formula	symmetry	case	method	result
AgSnF6	P-1	+3% biaxial strain in the (001) plane	r2SCAN meta-GGA	DOS near E_F (about ±0.2 eV) 0.605 states/eV per atom; energy relative to the unstrained structure 1.379 meV/atom; mean biaxial stress (tension positive) 0.456 GPa
Zr3Ti3Al2Si	P-62m	-	r2SCAN meta-GGA	DOS near E_F (about ±0.2 eV) 1.023 states/eV per atom